{"compound": "orthorhombic AlRu6Ti", "space_group": "Pmm2, No. 25", "method": "DFT (r2SCAN)", "reflectivity at 589 nm [%]": 66.49, "n(589 nm)": 4.209, "extinction coefficient at 589 nm": 4.808, "n(193 nm)": 0.909, "extinction coefficient at 193 nm": 2.619}